Relaxed structures from a DFT study of Sb on Nb's site at the 1/2⟨111⟩ edge dislocation in Nb (Im-3m)

They can include metastable forms and reference structures, such as a clean host or a free molecule. Learned potentials proposed many of the starting structures, and made any amorphous part.

The defect in the dipole's cell (Nb413Sb), relaxed in PBEsol with the first 229 atoms held:
414
Lattice="32.6508 0 0 0.5205 27.8185 -2.6723 0 0 8.0168" pbc="T T T"
Nb 30.641 17.416 -1.363
Nb 0.674 17.587 -1.374
Nb 3.41 17.716 -1.375
Nb 6.192 17.789 -1.361
Nb 30.101 22.166 -1.311
Nb 33.038 22.281 -1.326
Nb 3.279 22.367 -1.34
Nb 6.155 22.422 -1.344
Nb 29.822 26.549 -1.328
Nb 32.827 26.71 -1.335
Nb 3.171 26.859 -1.346
Nb 6.121 26.969 -1.348
Nb 3.302 5.685 -0.053
Nb 6.39 5.885 -0.086
Nb 30.233 0.993 -0.014
Nb 0.581 1.146 -0.026
Nb 3.584 1.307 -0.032
Nb 6.557 1.438 -0.029
Nb 21.5 5.403 -0.008
Nb 24.36 5.384 -0.013
Nb 27.224 5.407 -0.016
Nb 30.104 5.469 -0.021
Nb 0.351 5.561 -0.037
Nb 15.724 5.557 0.021
Nb 12.765 5.692 0.037
Nb 21.573 10.046 -0.038
Nb 24.371 10.016 -0.019
Nb 27.172 10.042 0.006
Nb 18.805 10.137 -0.041
Nb 29.946 10.129 0.016
Nb 16.091 10.279 -0.03
Nb 32.67 10.267 0.012
Nb 2.693 10.448 0
Nb 13.425 10.468 -0.014
Nb 5.356 10.669 -0.003
Nb 10.761 10.688 -0.009
Nb 8.059 10.792 -0.005
Nb 29.842 14.923 -0.013
Nb 32.517 15.11 -0.025
Nb 2.559 15.285 -0.034
Nb 5.293 15.411 -0.029
Nb 8.061 15.461 -0.008
Nb 32.262 19.936 -0.008
Nb 2.405 20.04 -0.023
Nb 5.227 20.105 -0.019
Nb 31.93 24.455 0.021
Nb 2.25 24.59 0.007
Nb 5.172 24.683 -0.001
Nb 9.659 5.895 0.06
Nb 4.67 8.166 1.25
Nb 7.227 8.385 1.241
Nb 26.281 3.11 1.319
Nb 29.187 3.184 1.31
Nb 32.135 3.3 1.299
Nb 2.482 3.455 1.286
Nb 5.515 3.633 1.29
Nb 8.533 3.694 1.328
Nb 20.587 7.726 1.312
Nb 23.418 7.691 1.316
Nb 26.255 7.699 1.328
Nb 29.085 7.746 1.334
Nb 17.778 7.8 1.318
Nb 31.895 7.833 1.331
Nb 15.009 7.916 1.344
Nb 2.006 7.959 1.305
Nb 26.223 12.377 1.333
Nb 28.975 12.471 1.346
Nb 31.684 12.628 1.341
Nb 1.711 12.812 1.332
Nb 4.395 12.996 1.317
Nb 7.131 13.103 1.322
Nb 9.905 13.091 1.343
Nb 31.532 17.478 1.306
Nb 1.579 17.634 1.296
Nb 4.333 17.747 1.3
Nb 7.125 17.8 1.319
Nb 1.353 22.313 1.34
Nb 4.239 22.39 1.33
Nb 7.11 22.431 1.327
Nb 30.823 26.603 1.343
Nb 1.178 26.762 1.334
Nb 4.16 26.903 1.324
Nb 7.095 26.991 1.324
Nb 11.556 3.588 1.361
Nb 12.324 8.103 1.392
Nb 9.76 8.363 1.449
Nb 31.087 22.209 1.356
Nb 1.583 1.199 2.643
Nb 4.579 1.356 2.639
Nb 7.54 1.46 2.65
Nb 31.067 5.497 2.647
Nb 1.327 5.598 2.631
Nb 4.307 5.744 2.611
Nb 7.445 5.911 2.619
Nb 22.504 10.029 2.639
Nb 19.723 10.1 2.63
Nb 16.988 10.227 2.637
Nb 0.761 15.171 2.644
Nb 3.465 15.334 2.638
Nb 6.213 15.436 2.649
Nb 3.344 20.066 2.65
Nb 28.252 0.904 2.662
Nb 31.23 1.042 2.654
Nb 22.454 5.392 2.662
Nb 25.314 5.388 2.658
Nb 28.182 5.424 2.655
Nb 13.761 5.641 2.702
Nb 10.708 5.841 2.738
Nb 25.306 10.019 2.662
Nb 28.101 10.064 2.683
Nb 30.86 10.171 2.688
Nb 0.913 10.322 2.68
Nb 14.311 10.4 2.653
Nb 3.578 10.52 2.668
Nb 11.655 10.622 2.663
Nb 6.257 10.727 2.669
Nb 8.96 10.781 2.669
Nb 28.047 14.807 2.669
Nb 30.734 14.987 2.653
Nb 8.987 15.458 2.673
Nb 30.434 19.843 2.684
Nb 0.537 19.975 2.656
Nb 6.172 20.118 2.656
Nb 29.923 24.346 2.7
Nb 32.925 24.504 2.688
Nb 3.228 24.626 2.676
Nb 6.139 24.705 2.668
Nb 5.519 8.267 3.889
Nb 27.246 3.13 3.988
Nb 30.165 3.218 3.98
Nb 0.478 3.348 3.967
Nb 3.492 3.516 3.958
Nb 6.523 3.672 3.973
Nb 9.539 3.677 4.014
Nb 21.529 7.71 3.985
Nb 24.364 7.689 3.992
Nb 27.2 7.711 4.003
Nb 18.711 7.77 3.987
Nb 30.025 7.771 4.008
Nb 0.172 7.871 3.996
Nb 15.926 7.873 4.006
Nb 2.905 8.016 3.965
Nb 13.208 8.029 4.043
Nb 8.07 8.384 3.988
Nb 27.144 12.4 4.012
Nb 29.883 12.518 4.019
Nb 32.579 12.689 4.011
Nb 2.602 12.876 4
Nb 5.299 13.046 3.986
Nb 8.057 13.111 4.001
Nb 10.819 13.059 4.019
Nb 29.754 17.349 3.986
Nb 32.425 17.535 3.974
Nb 2.492 17.678 3.969
Nb 5.261 17.772 3.977
Nb 8.06 17.805 4
Nb 32.066 22.247 4.025
Nb 2.317 22.342 4.008
Nb 5.198 22.408 4.001
Nb 31.825 26.657 4.012
Nb 2.176 26.812 4.002
Nb 5.144 26.94 3.997
Nb 8.065 27.003 3.995
Nb 10.613 8.295 4.126
Nb 29.24 0.946 5.333
Nb 32.231 1.093 5.322
Nb 2.585 1.254 5.315
Nb 5.571 1.402 5.312
Nb 8.523 1.462 5.334
Nb 23.407 5.386 5.333
Nb 26.268 5.395 5.329
Nb 29.142 5.445 5.326
Nb 32.032 5.528 5.313
Nb 2.31 5.639 5.299
Nb 5.342 5.82 5.266
Nb 23.437 10.02 5.318
Nb 26.24 10.027 5.343
Nb 20.645 10.069 5.304
Nb 17.893 10.18 5.306
Nb 15.199 10.337 5.321
Nb 1.804 10.383 5.349
Nb 12.541 10.544 5.335
Nb 4.464 10.599 5.34
Nb 9.86 10.743 5.339
Nb 7.158 10.771 5.339
Nb 28.947 14.862 5.337
Nb 31.625 15.049 5.323
Nb 1.658 15.23 5.313
Nb 4.376 15.377 5.312
Nb 7.136 15.454 5.328
Nb 31.343 19.893 5.346
Nb 1.47 20.009 5.324
Nb 4.285 20.088 5.324
Nb 7.117 20.128 5.332
Nb 4.203 24.656 5.346
Nb 7.102 24.72 5.337
Nb 14.746 5.596 5.37
Nb 11.752 5.76 5.393
Nb 8.58 5.912 5.356
Nb 29.026 10.093 5.359
Nb 31.768 10.217 5.36
Nb 30.93 24.403 5.37
Nb 1.266 24.55 5.356
Nb 31.147 3.257 6.648
Nb 1.477 3.4 6.634
Nb 4.504 3.579 6.631
Nb 3.794 8.084 6.621
Nb 6.368 8.347 6.551
Nb 28.215 3.155 6.657
Nb 10.547 3.64 6.699
Nb 7.53 3.692 6.659
Nb 19.647 7.746 6.658
Nb 22.473 7.699 6.658
Nb 25.31 7.691 6.669
Nb 28.143 7.726 6.677
Nb 16.848 7.834 6.669
Nb 30.961 7.8 6.679
Nb 1.093 7.912 6.66
Nb 14.101 7.968 6.701
Nb 8.903 8.386 6.742
Nb 25.299 12.364 6.67
Nb 28.062 12.431 6.688
Nb 30.786 12.571 6.689
Nb 0.82 12.751 6.68
Nb 3.497 12.938 6.667
Nb 11.725 13.014 6.689
Nb 6.211 13.083 6.66
Nb 8.982 13.107 6.681
Nb 11.458 8.194 6.768
Nb 25.289 17.037 -1.358
Nb 22.597 17.083 -1.365
Nb 27.984 17.197 -1.358
Nb 19.923 17.262 -1.38
Nb 23.764 21.912 -1.391
Nb 20.642 22.069 -1.368
Nb 17.662 22.216 -1.431
Nb 14.766 22.329 -1.358
Nb 11.883 22.408 -1.351
Nb 23.892 26.364 -1.35
Nb 20.94 26.522 -1.378
Nb 9.036 27.002 -1.35
Nb 17.251 17.498 -1.331
Nb 14.536 17.65 -1.321
Nb 8.993 17.806 -1.335
Nb 11.782 17.76 -1.318
Nb 27.047 21.977 -1.28
Nb 9.02 22.439 -1.347
Nb 26.837 26.404 -1.328
Nb 17.921 26.652 -1.341
Nb 14.919 26.806 -1.344
Nb 11.957 26.939 -1.349
Nb 21.843 19.533 -0.142
Nb 19.235 19.739 -0.1
Nb 19.851 24.391 -0.079
Nb 24.357 0.817 -0.012
Nb 21.437 0.862 -0.004
Nb 27.273 0.869 -0.012
Nb 18.478 0.999 -0.001
Nb 15.479 1.142 0.008
Nb 12.476 1.309 0.01
Nb 9.505 1.443 0
Nb 18.624 5.466 0.003
Nb 24.383 14.706 -0.022
Nb 21.626 14.769 -0.037
Nb 27.142 14.762 -0.002
Nb 18.928 14.939 -0.019
Nb 16.253 15.129 -0.001
Nb 13.562 15.302 0.016
Nb 10.828 15.423 0.014
Nb 24.395 19.443 -0.04
Nb 29.541 19.783 0.025
Nb 16.498 19.942 -0.021
Nb 8.06 20.135 -0.009
Nb 10.896 20.115 -0.001
Nb 13.723 20.054 -0.002
Nb 25.874 24.142 0.008
Nb 22.854 24.162 -0.027
Nb 28.908 24.283 0.028
Nb 16.86 24.482 -0.018
Nb 13.893 24.609 -0.02
Nb 8.065 24.729 -0.011
Nb 10.96 24.709 -0.02
Nb 26.942 19.525 0.101
Nb 23.398 3.096 1.327
Nb 20.504 3.152 1.34
Nb 20.691 12.439 1.292
Nb 23.449 12.367 1.308
Nb 17.978 12.586 1.301
Nb 15.299 12.767 1.318
Nb 12.623 12.958 1.337
Nb 23.486 17.046 1.306
Nb 26.187 17.08 1.313
Nb 20.792 17.227 1.309
Nb 28.87 17.275 1.316
Nb 18.137 17.438 1.324
Nb 15.453 17.608 1.349
Nb 9.923 17.797 1.345
Nb 24.935 21.912 1.344
Nb 21.749 22.007 1.254
Sb 18.681 22.162 1.313
Nb 15.694 22.302 1.315
Nb 9.973 22.435 1.325
Nb 12.814 22.386 1.319
Nb 21.908 26.433 1.317
Nb 24.869 26.361 1.334
Nb 27.829 26.448 1.346
Nb 18.925 26.61 1.32
Nb 15.93 26.752 1.321
Nb 12.943 26.901 1.324
Nb 10.005 26.993 1.322
Nb 17.567 3.257 1.351
Nb 14.581 3.403 1.366
Nb 12.706 17.731 1.354
Nb 28.09 22.057 1.376
Nb 22.699 19.466 2.525
Nb 22.537 14.738 2.633
Nb 19.823 14.885 2.642
Nb 20.135 19.768 2.584
Nb 20.812 24.262 2.628
Nb 14.854 24.59 2.646
Nb 22.421 0.842 2.671
Nb 25.326 0.825 2.661
Nb 19.475 0.954 2.671
Nb 16.479 1.096 2.681
Nb 13.474 1.252 2.682
Nb 10.492 1.406 2.678
Nb 19.585 5.441 2.67
Nb 16.695 5.522 2.684
Nb 25.306 14.714 2.658
Nb 17.146 15.068 2.661
Nb 14.463 15.25 2.681
Nb 11.743 15.389 2.689
Nb 25.236 19.435 2.715
Nb 27.788 19.624 2.744
Nb 17.395 19.872 2.661
Nb 14.644 20.017 2.676
Nb 9.007 20.134 2.668
Nb 11.836 20.098 2.675
Nb 23.846 24.129 2.659
Nb 26.883 24.173 2.693
Nb 17.817 24.52 2.679
Nb 9.03 24.731 2.659
Nb 11.924 24.686 2.652
Nb 22.722 21.933 3.923
Nb 16.69 22.264 3.945
Nb 21.472 3.128 4.009
Nb 24.358 3.09 3.999
Nb 18.551 3.219 4.019
Nb 15.583 3.35 4.031
Nb 12.567 3.523 4.035
Nb 21.607 12.407 3.968
Nb 24.374 12.359 3.988
Nb 18.876 12.531 3.968
Nb 16.19 12.708 3.986
Nb 13.517 12.895 4.003
Nb 24.391 17.029 3.982
Nb 27.091 17.13 3.984
Nb 21.691 17.152 3.978
Nb 19.023 17.389 3.981
Nb 16.34 17.532 4.027
Nb 13.623 17.694 4.026
Nb 10.855 17.782 4.022
Nb 29.104 22.12 4.04
Nb 19.653 22.158 4.045
Nb 8.064 22.439 3.999
Nb 10.927 22.425 3.999
Nb 13.811 22.363 3.985
Nb 22.908 26.391 3.985
Nb 25.855 26.372 4.011
Nb 19.928 26.545 3.977
Nb 28.823 26.496 4.017
Nb 16.904 26.744 4.015
Nb 13.927 26.856 3.999
Nb 10.981 26.97 3.995
Nb 25.987 21.926 4.068
Nb 23.567 19.429 5.231
Nb 21.008 19.656 5.234
Nb 23.385 0.82 5.336
Nb 26.295 0.841 5.332
Nb 20.462 0.906 5.339
Nb 17.481 1.053 5.346
Nb 14.471 1.204 5.349
Nb 20.544 5.418 5.341
Nb 23.457 14.716 5.313
Nb 26.228 14.728 5.338
Nb 20.721 14.823 5.306
Nb 18.035 15.004 5.329
Nb 15.36 15.192 5.349
Nb 18.342 19.852 5.299
Nb 15.589 19.995 5.34
Nb 9.949 20.129 5.344
Nb 12.776 20.08 5.346
Nb 24.864 24.125 5.339
Nb 21.827 24.198 5.304
Nb 18.82 24.397 5.311
Nb 15.851 24.533 5.32
Nb 9.991 24.723 5.329
Nb 12.9 24.653 5.324
Nb 11.48 1.362 5.353
Nb 17.661 5.493 5.352
Nb 9.908 15.445 5.353
Nb 12.656 15.352 5.362
Nb 26.096 19.454 5.441
Nb 28.659 19.712 5.388
Nb 27.897 24.223 5.37
Nb 22.527 12.379 6.645
Nb 19.78 12.483 6.636
Nb 22.439 3.108 6.675
Nb 25.321 3.098 6.666
Nb 19.531 3.183 6.687
Nb 16.578 3.302 6.699
Nb 13.577 3.461 6.711
Nb 17.081 12.643 6.651
Nb 14.409 12.83 6.669

The defect in the dipole's cell (Nb413Sb), relaxed in PBEsol with the first 233 atoms held:
414
Lattice="32.6508 0 0 0.5205 27.8185 -2.6723 0 0 8.0168" pbc="T T T"
Nb 3.41 17.716 -1.375
Nb 6.192 17.789 -1.361
Nb 11.879 22.409 -1.353
Nb 14.924 26.809 -1.356
Nb 11.954 26.943 -1.353
Nb 9.033 27.004 -1.351
Nb 8.995 17.804 -1.336
Nb 11.789 17.762 -1.32
Nb 3.279 22.367 -1.34
Nb 6.155 22.422 -1.344
Nb 9.017 22.437 -1.348
Nb 3.171 26.859 -1.346
Nb 6.121 26.969 -1.348
Nb 3.302 5.685 -0.053
Nb 6.39 5.885 -0.086
Nb 30.233 0.993 -0.014
Nb 0.581 1.146 -0.026
Nb 15.481 1.141 0.003
Nb 3.584 1.307 -0.032
Nb 12.477 1.31 0.004
Nb 6.557 1.438 -0.029
Nb 9.505 1.443 -0.002
Nb 21.5 5.403 -0.008
Nb 24.36 5.384 -0.013
Nb 27.224 5.407 -0.016
Nb 18.624 5.462 0.002
Nb 30.104 5.469 -0.021
Nb 0.351 5.561 -0.037
Nb 15.724 5.557 0.021
Nb 12.765 5.692 0.037
Nb 16.091 10.279 -0.03
Nb 32.67 10.267 0.012
Nb 2.693 10.448 0
Nb 13.425 10.468 -0.014
Nb 5.356 10.669 -0.003
Nb 10.761 10.688 -0.009
Nb 8.059 10.792 -0.005
Nb 2.559 15.285 -0.034
Nb 13.566 15.306 0.016
Nb 5.293 15.411 -0.029
Nb 10.831 15.423 0.014
Nb 8.061 15.461 -0.008
Nb 5.227 20.105 -0.019
Nb 8.063 20.132 -0.009
Nb 10.899 20.116 -0.001
Nb 2.25 24.59 0.007
Nb 13.863 24.626 -0.031
Nb 5.172 24.683 -0.001
Nb 8.065 24.728 -0.011
Nb 10.952 24.707 -0.021
Nb 9.659 5.895 0.06
Nb 4.67 8.166 1.25
Nb 7.227 8.385 1.241
Nb 20.5 3.145 1.339
Nb 23.394 3.094 1.328
Nb 26.281 3.11 1.319
Nb 17.57 3.249 1.349
Nb 29.187 3.184 1.31
Nb 32.135 3.3 1.299
Nb 2.482 3.455 1.286
Nb 5.515 3.633 1.29
Nb 8.533 3.694 1.328
Nb 20.587 7.726 1.312
Nb 23.418 7.691 1.316
Nb 26.255 7.699 1.328
Nb 29.085 7.746 1.334
Nb 17.778 7.8 1.318
Nb 31.895 7.833 1.331
Nb 15.009 7.916 1.344
Nb 2.006 7.959 1.305
Nb 1.711 12.812 1.332
Nb 4.395 12.996 1.317
Nb 12.624 12.958 1.338
Nb 7.131 13.103 1.322
Nb 9.905 13.091 1.343
Nb 4.333 17.747 1.3
Nb 7.125 17.8 1.319
Nb 9.928 17.796 1.343
Nb 4.239 22.39 1.33
Nb 7.11 22.431 1.327
Nb 9.97 22.432 1.323
Nb 12.837 22.391 1.317
Nb 1.178 26.762 1.334
Nb 4.16 26.903 1.324
Nb 12.938 26.906 1.319
Nb 7.095 26.991 1.324
Nb 10.002 26.994 1.32
Nb 14.587 3.4 1.363
Nb 11.556 3.588 1.361
Nb 12.324 8.103 1.392
Nb 9.76 8.363 1.449
Nb 12.713 17.734 1.354
Nb 1.583 1.199 2.643
Nb 4.579 1.356 2.639
Nb 7.54 1.46 2.65
Nb 31.067 5.497 2.647
Nb 1.327 5.598 2.631
Nb 4.307 5.744 2.611
Nb 7.445 5.911 2.619
Nb 16.988 10.227 2.637
Nb 3.465 15.334 2.638
Nb 6.213 15.436 2.649
Nb 3.344 20.066 2.65
Nb 11.918 24.685 2.648
Nb 31.23 1.042 2.654
Nb 16.484 1.085 2.673
Nb 13.477 1.254 2.675
Nb 10.491 1.409 2.674
Nb 19.585 5.438 2.669
Nb 22.454 5.392 2.662
Nb 25.314 5.388 2.658
Nb 28.182 5.424 2.655
Nb 16.697 5.521 2.687
Nb 13.761 5.641 2.702
Nb 10.708 5.841 2.738
Nb 0.913 10.322 2.68
Nb 14.311 10.4 2.653
Nb 3.578 10.52 2.668
Nb 11.655 10.622 2.663
Nb 6.257 10.727 2.669
Nb 8.96 10.781 2.669
Nb 11.748 15.392 2.689
Nb 8.987 15.458 2.673
Nb 6.172 20.118 2.656
Nb 9.008 20.131 2.667
Nb 11.842 20.102 2.672
Nb 3.228 24.626 2.676
Nb 6.139 24.705 2.668
Nb 9.026 24.729 2.659
Nb 5.519 8.267 3.889
Nb 21.468 3.121 4.008
Nb 24.356 3.092 3.997
Nb 27.246 3.13 3.988
Nb 18.552 3.208 4.018
Nb 30.165 3.218 3.98
Nb 0.478 3.348 3.967
Nb 15.587 3.345 4.031
Nb 3.492 3.516 3.958
Nb 12.568 3.525 4.036
Nb 6.523 3.672 3.973
Nb 9.539 3.677 4.014
Nb 21.529 7.71 3.985
Nb 24.364 7.689 3.992
Nb 27.2 7.711 4.003
Nb 18.711 7.77 3.987
Nb 30.025 7.771 4.008
Nb 0.172 7.871 3.996
Nb 15.926 7.873 4.006
Nb 2.905 8.016 3.965
Nb 13.208 8.029 4.043
Nb 8.07 8.384 3.988
Nb 2.602 12.876 4
Nb 13.518 12.897 4.004
Nb 5.299 13.046 3.986
Nb 8.057 13.111 4.001
Nb 10.819 13.059 4.019
Nb 5.261 17.772 3.977
Nb 8.06 17.805 4
Nb 10.86 17.782 4.021
Nb 5.198 22.408 4.001
Nb 8.063 22.436 3.999
Nb 10.923 22.423 3.994
Nb 2.176 26.812 4.002
Nb 5.144 26.94 3.997
Nb 13.928 26.86 3.991
Nb 8.065 27.003 3.995
Nb 10.976 26.972 3.992
Nb 10.613 8.295 4.126
Nb 17.484 1.03 5.343
Nb 32.231 1.093 5.322
Nb 14.479 1.197 5.348
Nb 2.585 1.254 5.315
Nb 5.571 1.402 5.312
Nb 11.483 1.362 5.349
Nb 8.523 1.462 5.334
Nb 20.543 5.418 5.339
Nb 23.407 5.386 5.333
Nb 26.268 5.395 5.329
Nb 29.142 5.445 5.326
Nb 32.032 5.528 5.313
Nb 2.31 5.639 5.299
Nb 5.342 5.82 5.266
Nb 15.199 10.337 5.321
Nb 1.804 10.383 5.349
Nb 12.541 10.544 5.335
Nb 4.464 10.599 5.34
Nb 9.86 10.743 5.339
Nb 7.158 10.771 5.339
Nb 4.376 15.377 5.312
Nb 7.136 15.454 5.328
Nb 4.285 20.088 5.324
Nb 7.117 20.128 5.332
Nb 9.954 20.126 5.343
Nb 12.782 20.083 5.344
Nb 4.203 24.656 5.346
Nb 7.102 24.72 5.337
Nb 9.988 24.722 5.328
Nb 12.888 24.658 5.317
Nb 17.661 5.49 5.352
Nb 14.746 5.596 5.37
Nb 11.752 5.76 5.393
Nb 8.58 5.912 5.356
Nb 31.768 10.217 5.36
Nb 9.91 15.445 5.353
Nb 12.66 15.353 5.362
Nb 31.147 3.257 6.648
Nb 1.477 3.4 6.634
Nb 4.504 3.579 6.631
Nb 3.794 8.084 6.621
Nb 6.368 8.347 6.551
Nb 22.432 3.104 6.676
Nb 25.318 3.097 6.667
Nb 19.529 3.174 6.687
Nb 28.215 3.155 6.657
Nb 16.581 3.294 6.699
Nb 13.58 3.459 6.709
Nb 10.547 3.64 6.699
Nb 7.53 3.692 6.659
Nb 19.647 7.746 6.658
Nb 22.473 7.699 6.658
Nb 25.31 7.691 6.669
Nb 28.143 7.726 6.677
Nb 16.848 7.834 6.669
Nb 30.961 7.8 6.679
Nb 1.093 7.912 6.66
Nb 14.101 7.968 6.701
Nb 8.903 8.386 6.742
Nb 14.409 12.833 6.669
Nb 3.497 12.938 6.667
Nb 11.725 13.014 6.689
Nb 6.211 13.083 6.66
Nb 8.982 13.107 6.681
Nb 11.458 8.194 6.768
Nb 25.296 17.017 -1.374
Nb 22.562 17.112 -1.352
Nb 27.996 17.213 -1.357
Nb 30.651 17.403 -1.372
Nb 0.677 17.581 -1.377
Nb 23.771 21.884 -1.394
Nb 20.615 22.099 -1.397
Nb 14.751 22.343 -1.36
Nb 17.649 22.251 -1.379
Nb 23.893 26.349 -1.35
Nb 20.936 26.475 -1.369
Nb 17.931 26.648 -1.363
Nb 19.905 17.303 -1.349
Nb 17.238 17.493 -1.333
Nb 14.54 17.654 -1.317
Nb 27.15 22.006 -1.301
Nb 30.15 22.177 -1.329
Nb 33.051 22.288 -1.336
Nb 26.833 26.398 -1.32
Nb 29.82 26.555 -1.324
Nb 32.83 26.715 -1.334
Nb 21.719 19.592 -0.14
Nb 24.352 0.812 -0.009
Nb 21.443 0.856 -0.007
Nb 27.267 0.868 -0.008
Nb 18.485 0.981 -0.005
Nb 21.572 10.045 -0.038
Nb 24.371 10.017 -0.017
Nb 27.172 10.041 0.005
Nb 18.806 10.139 -0.041
Nb 29.944 10.13 0.015
Nb 24.378 14.709 -0.018
Nb 21.625 14.79 -0.032
Nb 27.136 14.776 -0.001
Nb 18.929 14.942 -0.017
Nb 29.838 14.92 -0.013
Nb 16.255 15.13 0.002
Nb 32.516 15.105 -0.027
Sb 24.388 19.364 -0.024
Nb 19.154 19.813 -0.039
Nb 29.619 19.782 0.011
Nb 32.272 19.93 -0.019
Nb 2.416 20.037 -0.025
Nb 16.499 19.958 -0.008
Nb 13.708 20.059 0.001
Nb 22.867 24.124 -0.042
Nb 25.887 24.11 0.018
Nb 19.821 24.325 -0.048
Nb 28.931 24.293 0.025
Nb 16.812 24.506 -0.042
Nb 31.942 24.468 0.019
Nb 27.058 19.566 0.111
Nb 20.69 12.441 1.293
Nb 23.45 12.364 1.305
Nb 26.223 12.381 1.334
Nb 28.975 12.471 1.345
Nb 17.977 12.586 1.303
Nb 31.683 12.627 1.342
Nb 15.3 12.768 1.317
Nb 23.468 17.028 1.34
Nb 26.205 17.097 1.318
Nb 20.773 17.237 1.324
Nb 28.868 17.278 1.318
Nb 18.122 17.43 1.343
Nb 31.538 17.465 1.306
Nb 1.583 17.63 1.293
Nb 21.599 22.028 1.271
Nb 18.608 22.208 1.302
Nb 1.361 22.313 1.334
Nb 15.712 22.319 1.31
Nb 24.871 26.346 1.332
Nb 21.928 26.418 1.304
Nb 18.933 26.592 1.307
Nb 30.821 26.609 1.344
Nb 15.922 26.76 1.312
Nb 15.448 17.606 1.352
Nb 24.961 21.883 1.358
Nb 28.135 22.071 1.371
Nb 31.109 22.22 1.352
Nb 27.822 26.449 1.353
Nb 22.694 19.499 2.476
Nb 22.503 10.031 2.639
Nb 19.721 10.098 2.63
Nb 19.821 14.886 2.649
Nb 0.76 15.168 2.643
Nb 20.109 19.748 2.619
Nb 0.551 19.97 2.647
Nb 20.838 24.253 2.627
Nb 17.809 24.449 2.627
Nb 14.838 24.594 2.639
Nb 22.417 0.827 2.666
Nb 25.319 0.818 2.663
Nb 19.478 0.93 2.665
Nb 28.248 0.904 2.663
Nb 25.305 10.016 2.662
Nb 28.099 10.064 2.683
Nb 30.859 10.17 2.688
Nb 22.524 14.708 2.659
Nb 25.301 14.724 2.656
Nb 28.046 14.809 2.669
Nb 30.732 14.984 2.655
Nb 17.145 15.067 2.669
Nb 14.464 15.252 2.683
Nb 27.803 19.64 2.741
Nb 30.46 19.841 2.68
Nb 17.404 19.922 2.668
Nb 14.646 20.03 2.674
Nb 23.884 24.114 2.655
Nb 26.897 24.165 2.692
Nb 29.936 24.357 2.698
Nb 32.933 24.511 2.685
Nb 25.256 19.421 2.764
Nb 22.72 21.931 3.929
Nb 21.607 12.406 3.969
Nb 24.374 12.358 3.99
Nb 27.144 12.399 4.013
Nb 18.876 12.534 3.971
Nb 29.882 12.52 4.017
Nb 16.19 12.707 3.985
Nb 32.578 12.688 4.011
Nb 24.382 17.027 3.991
Nb 21.69 17.171 3.99
Nb 27.078 17.153 3.993
Nb 29.756 17.349 3.982
Nb 19.016 17.376 4.005
Nb 32.43 17.529 3.97
Nb 16.346 17.554 4.02
Nb 2.496 17.674 3.967
Nb 13.628 17.695 4.027
Nb 29.142 22.125 4.026
Nb 19.613 22.154 3.964
Nb 2.322 22.344 4.004
Nb 16.67 22.285 3.978
Nb 32.09 22.253 4.012
Nb 13.792 22.371 3.988
Nb 22.91 26.375 3.983
Nb 25.854 26.362 4.017
Nb 19.934 26.534 3.976
Nb 28.821 26.502 4.024
Nb 16.926 26.705 3.984
Nb 31.826 26.662 4.013
Nb 26.023 21.914 4.057
Nb 23.525 19.428 5.204
Nb 20.977 19.672 5.249
Nb 23.386 0.815 5.337
Nb 26.29 0.841 5.336
Nb 20.464 0.889 5.336
Nb 29.237 0.949 5.334
Nb 23.437 10.018 5.319
Nb 26.24 10.028 5.343
Nb 20.646 10.069 5.303
Nb 17.893 10.179 5.305
Nb 23.455 14.728 5.324
Nb 26.234 14.698 5.321
Nb 20.717 14.825 5.316
Nb 28.944 14.866 5.337
Nb 18.037 15.008 5.334
Nb 31.625 15.043 5.321
Nb 1.658 15.23 5.314
Nb 18.313 19.87 5.308
Nb 31.367 19.894 5.321
Nb 1.476 20.006 5.318
Nb 15.57 19.997 5.343
Nb 24.868 24.107 5.338
Nb 21.855 24.187 5.301
Nb 18.816 24.392 5.295
Nb 15.824 24.55 5.307
Nb 29.026 10.091 5.359
Nb 15.361 15.191 5.351
Nb 28.665 19.718 5.372
Nb 27.915 24.223 5.367
Nb 30.945 24.411 5.366
Nb 1.272 24.556 5.353
Nb 26.085 19.481 5.504
Nb 22.526 12.386 6.646
Nb 19.78 12.485 6.641
Nb 25.299 12.361 6.675
Nb 28.063 12.431 6.691
Nb 17.082 12.645 6.651
Nb 30.784 12.569 6.688
Nb 0.819 12.75 6.681
